DFT results

α-Si3N4 (P31c), Al on Si's site, on the 6c site with 4 N neighbours at a mean 1.73 Å by r2SCAN with HSE06 band edges + a polaron self-interaction correction (remark: this method missed its lab check on levels) → 0–0 transition energy for electron capture starting from charge state 0 5.02 eV, relaxation energy for electron capture in charge state 0 0.76 eV, avg. phonon energy (e⁻ capture at q = 0) 91 meV, lower bound on the HR factor for electron capture at charge 0 8.3, classical electron capture barrier for charge state 0 6.00 eV, emission FWHM at 300 K for electron capture in charge state 0 0.64 eV
ZrO2 (P42/nmc), Ni on Zr's site by DD-RSH-CAM (remark: this method missed its lab check on levels) → 0–0 transition energy for electron capture starting from charge state -1 4.42 eV, relaxation energy for electron capture in charge state -1 1.48 eV, avg. phonon energy (e⁻ capture at q = -1) 67 meV, lower bound on the HR factor for electron capture at charge -1 22.0, classical electron capture barrier for charge state -1 1.47 eV, PL peak position for radiative electron capture by the -1 charge state 2.95 eV
ordered Sc0.125Al0.875N (Cm), point defect Na_i, atomically ordered alloy by DD-RSH-CAM (remark: a lower state may be missing; the carriers may be the host's own; this method missed its lab check on levels) → ZPL for capture of a valence-band hole (initial charge state 0) 5.57 eV, Franck-Condon shift d_FC for capture of a hole by a center of charge 0 1.16 eV, mean phonon energy ħω for hole capture at q = 0 70 meV, lower-bound Huang-Rhys factor for capture of a hole by the defect with charge 0 16.6, classical activation barrier to radiationless hole capture at a centre of charge 0 4.17 eV, E_em (radiative h⁺ capture, initial charge 0) 4.40 eV
2H-WS2, point defect Ni_W by DFT-HSE06 (remark: a charge may not be stable; a lower state may be missing; this method missed its lab check on levels) → ZPL for capture of a valence-band hole (initial charge state -2) 1.30 eV, Franck-Condon shift d_FC for capture of a hole by a center of charge -2 0.57 eV, mean phonon energy ħω for hole capture at q = -2 16 meV, lower-bound Huang-Rhys factor for capture of a hole by the defect with charge -2 36.1, classical activation barrier to radiationless hole capture at a centre of charge -2 0.24 eV, E_em (radiative h⁺ capture, initial charge -2) 0.74 eV